Simulation summary

1. alpha-SnO (P4/nmm, No. 129), V_{O}–N_{O}, charge state +1, C1 symmetry: RPBE at r2SCAN's lattice mean separation of the defect's nitrogen atom from 2 neighbouring tin atoms 2.158 Å